According to DFT (LDA), the (010) surface plane of InGaAlP3 (space group No. 9) (11.9 Å thick) has an E_vac − E_VBM of 5.49 eV.

According to HSE12s, FeIr2 (space group C2/m) (remark: not the ground state) has a density of states within about 0.2 eV of the Fermi energy of 0.472 states/eV per atom, an electron spin polarization in an energy window around EF of -14.47 % and a maximum site-projected spin moment of 3.706 Bohr magnetons.

At the PBEsol+DMFT level, the (100) surface plane of CoPdNi (space group No. 12) (10.6 Å thick) shows a maximum PM-phase persistent d-shell moment of 1.610 Bohr magnetons, a largest instantaneous d-shell magnetic moment of 1.878 Bohr magnetons and a mass enhancement m*/m of 4.666.

At the DFT-r2SCAN level, triclinic IrTe2 (space group P-1) shows a density of states within about 0.4 eV of the Fermi energy of 0.391 states/eV per atom.

At the HISS level, SmSeO3Cl (space group No. 62) shows a calculated electronic band gap of 5.08 eV.

According to DFT-r2SCAN, the (010) surface plane of lanthanum sulfide (space group No. 12) (12.6 Å thick) has a surface energy of 0.44 J/m^2.

At the r2SCAN+D3(BJ) level, the (111) surface plane of L12 ZrPt3 (4.6 Å thick) shows a surface energy of 2.29 J/m^2.

At the DFT-r2SCAN level, neutral interstitial O in V4Cr3Ru (space group No. 47) (supercell of 32 atoms) shows a largest displacement of a host atom of 0.339 Å.

At the rVV10 level, a free-standing 2D crystal of NiSeS (space group No. 166) (1 layer thick) shows an energy of cleavage of 0.64 J/m^2.

At the DD-PBE0 level, neutral interstitial H in Sn3PS4F3 (space group No. 146) (supercell of 33 atoms) shows a calculated width of the largest electronic gap close to EF of 1.835 eV, a calculated energy gap between occupied and unoccupied states of 0.711 eV, a M_tot per cell of 1 Bohr magnetons and a maximum site-projected spin moment of 0.154 Bohr magnetons.

At the DFT-r2SCAN level, a neutral Sc self-interstitial in ScPdSi (space group No. 157) (27-atom supercell, referenced to the pure elements) (remark: doubtful) shows an E_f of 3.39 eV.

At the DFT (LDA) level, a neutral vacancy on the P sublattice in Na4Ag2PSb (space group No. 38) (supercell of 32 atoms) shows a calculated width of the largest electronic gap close to EF of 0.486 eV and a calculated energy gap between occupied and unoccupied states of 0.000 eV.

At the DFT-PBEsol level, AgCuAlInTe4 (space group I-4) shows a volume per atom of 29.7 Å³ per atom.

According to DFT-PBEsol, a film with its surfaces parallel to the (001) planes of ScPdIn2 (thickness: approx. 11 Å, indexing: ordered cell, substitution: Mg for outermost In) has a vacuum work function of 3.41 eV.

According to r2SCAN+SOC, the (110) surface plane of BaSr2Ca3 (space group No. 123) (13.0 Å thick) (remark: doubtful: the cells may differ in a second way, such as a distortion that only some of them made, so their differences needn't come from the stated change) has a vacuum work function of 2.58 eV.

According to PBEsol+DMFT, MnFe2PtPd2 (space group No. 2) has a maximum PM-phase persistent d-shell moment of 3.878 Bohr magnetons and a largest instantaneous d-shell magnetic moment of 3.984 Bohr magnetons.